Task: estimate the DFT (r2SCAN) result for an O atom (bonded to 1 Ga and 3 Zn at 1.87 to 2.43 Å) in amorphous In-Ga-Zn oxide (In:Ga:Zn = 1:3:6) (defect-free, quenched sample 3) (remark: such values missed their lab check; a learned potential made the glass).
Answer: NQCC C_Q for ¹⁷O 3.50 MHz and asymmetry ηQ of the quadrupole coupling tensor 0.22

Task: estimate the harmonic transition-state theory on r²SCAN+rVV10//rev-vdW-DF2 result for the Al(C2H5)I2* → AlI2* + C2H5* step on the Al-terminated (110) facet of γ-TiAl (remark: the same calculation in rev-vdW-DF2 missed its lab check on barriers; the saddle has no imaginary mode on a rigid slab; the slab's lower magnetic state isn't used).
Answer: log10 k_fwd (s⁻¹) at 200 °C 9.7, log10 k_fwd (s⁻¹) at 300 °C 10.1, log10 k_fwd (s⁻¹) at 400 °C 10.4, log10 of the site-normalized backward rate constant in s⁻¹ at unit coverages, 300 °C 11.4 and log10 of the reactive sticking coefficient at 300 °C 0.0

Task: estimate the HSE06 ΔSCF on r²SCAN geometries result for a Zn atom (neighbours O at 1.97, 2.01 and 2.11 Å; H at 1.66 Å; nearest metal Zn at 2.64 Å; 1.66 Å from the defect) at interstitial H (charge -1; as H on metal; nearest metals Zn at 1.7 Å, Zn at 1.9 Å, Zn at 2.3 Å, Zn at 2.8 Å and Zn at 3.0 Å) in a-Ga-Zn-O (cation ratio Ga:Zn = 1:1) (remark: not checked against measurements; a learned potential made the glass; usually not the lowest form at this charge; includes a lasting rearrangement of the glass; without the cell's charged background, about 0.2 eV higher per unit of positive charge).
Answer: EB(Zn 2p) − ⟨EB(Zn 2p, defect-free film)⟩ 0.38 eV

Task: estimate the PBE0-D3(BJ)//ωB97X-D3(BJ) result for gaseous nPrCOOH (name: butyric acid) (remark: not checked against measurements).
Answer: adiabatic ionisation potential (AIP) for forming the rearranged cation 9.15 eV

Q: What does r²SCAN+rVV10 give for SiHMe3 adsorbed on amorphous SiO2 with 4.1 OH per nm² (undissociated, 0.69 molecules/nm²) (remark: one small patch, and a learned potential made the glass; the surface is metastable, as it has a lower form)?
A: The q_ads (Bader, net) is 0.03 e and the VL shift upon adsorption is -0.06 eV.

Task: estimate the hybrid DFT (HSE06) result for substitutional Al on the La site (Al(La)) in hexagonal La2O3 (N↑ − N↓ equivalent to 0 μB at q = 0 and 1 μB at q = -1) (remark: depends on the cell's size; from an extrapolated curve; such values missed their lab check).
Answer: relaxation energy in charge state -1, from the equilibrium geometry of charge state 0 0.89 eV and HR factor, q = -1, starting at the q = 0 geometry 28

Q: What does HSE06 on r²SCAN+rVV10 geometries give for rocksalt MgO with 1 Mg replaced by Ca in a supercell of 16 formula units (stress-free, space group Im-3m) (remark: not checked against measurements)?
A: The theoretical bandgap energy is 6.5 eV.

Q: What does PBE0-D3(BJ) give for gaseous Hf(MeCp)(NMe2)3?
A: The shortest Hf-C distance, centre to ligand is 2.527 Å, the longest Hf-C bond length, centre to ligand is 2.549 Å, the d(Hf-N), centre to ligand is 2.050 Å, the IAO charge on the central Hf is 1.34 e and the net atomic charge of the central hafnium atom by Bader partitioning is 2.38 e.

Task: estimate the PBE0-D3(BJ) result for the gas-phase reaction B(OMe)3 + HF → BF(OMe)2 + MeOH (remark: not checked against measurements; the barrier from the reactants' complex may be much higher).
Answer: ΔH‡ (298 K), one step, relative to separated reactants 65.3 kJ/mol and Eyring activation entropy of one step at 298 K and 1 bar, with separated reactants as reference -138 J/(mol K)

Q: What does scalar-relativistic r²SCAN give for an isolated pair of neutral Br and La atoms (lowest electronic state found, head-on collision, by centre-of-mass energy) (remark: not checked against measurements)?
A: The r_min at 300 eV is 0.943 Å, the r_min at 1000 eV is 0.689 Å and the r_min at 3000 eV is 0.4855 Å.

Q: What does r²SCAN ΔSCF give for an O atom (neighbours In at 2.08 Å (which has 6 O), In at 2.18 Å (6 O), In at 2.26 Å (6 O), In at 2.63 Å (5 O); 2.6 Å from the defect) at an O vacancy (charge 0; the missing O was bonded to 2 In and 1 Zn; nearest metals In at 1.7 Å, In at 1.9 Å, Zn at 2.1 Å, In at 3.4 Å and In at 3.5 Å) in amorphous mixed oxide of indium, gallium and zinc in the atomic proportions 10:1:1 (remark: not checked against measurements; a learned potential made the glass; it may ionize in a larger cell)?
A: The EB(O 1s) − ⟨EB(O 1s, defect-free film)⟩ is -0.36 eV.

Q: What does r²SCAN with HSE06 band edges give for substitutional N on the O site (N(O)) in triclinic ordered Hf0.5Zr0.5O2 (P-1) (ordered alloy, Wyckoff position 2i with 1 Hf, 2 Zr and 1 O neighbors at an average distance of 2.20 Å, chemical potentials of the pure elements) (remark: not checked against measurements)?
A: The formation energy (EF = Eg/2) is 4.88 eV and the stable charge state q at midgap EF is -1 e.

Q: What does ωB97M-V/SMD//B3LYP-D4 with no outer waters give for the aqueous equilibrium [TeO(OH)5]⁻ + C2H2O4 ⇌ [TeO(C2O4)(OH)3]⁻ + 2 H2O (ligand, in any protonation state: oxalate) (remark: not checked against measurements, and ωB97M-V/SMD's mean absolute error on binding constants is 8.1 log units)?
A: The log10 equilibrium constant (25 °C) is 6.1 and the standard reaction free energy ΔG° at 25 °C is -34.8 kJ/mol.

Q: What does transition-state theory on rev-vdW-DF2//r²SCAN+rVV10 give for the reaction RuO4 → RuO4* (between the inhibitors) at a full inhibitor layer of butylphosphonic acid (bound by BuPO3H2 → PC4H10O3* + ½ H2; 5.7 per nm²), less one molecule per cell, on bare (0001) face of ruthenium (lateral cell area 1.57 nm², under 10 Pa of gas) (remark: not checked against measurements; from a constrained structure, not a true saddle; its electronic state is in doubt; other bonds change too; the adsorbed precursor is ionized, so this holds only at about one per cell; the reference layer relaxed to a lower form; the top may be a constrained point on the way into the layer; with estimated vibrations)?
A: The lg(r_net / s⁻¹) per site, competing pathways excluded, T = 150 °C is 4.3, the lg(r_net / s⁻¹) per site, competing pathways excluded, T = 250 °C is 4.3 and the lg(r_net / s⁻¹) per site, competing pathways excluded, T = 350 °C is 4.2.

Q: What does B2GP-PLYP-D3(BJ)//ωB97X-D3(BJ) give for the gas-phase ion-pair formation e⁻ + GaMe(NH2)2 → Ga(NH2)2⁺ + CH3⁻ + e⁻ (remark: not checked against measurements)?
A: The thermochemical threshold at 0 K is 9.95 eV.

Task: estimate the harmonic transition-state theory on r²SCAN+rVV10//rev-vdW-DF2 result for the reaction CH2CH* → CH2* + CH* on N-terminated ε-TaN(10-11) (remark: the same calculation in rev-vdW-DF2 missed its lab check on barriers).
Answer: log10 k_fwd (s⁻¹) at 200 °C 0.2, log10 k_fwd (s⁻¹) at 300 °C 2.6, log10 k_fwd (s⁻¹) at 400 °C 4.2 and log10 of the site-normalized backward rate constant in s⁻¹ at unit coverages, 300 °C -3.6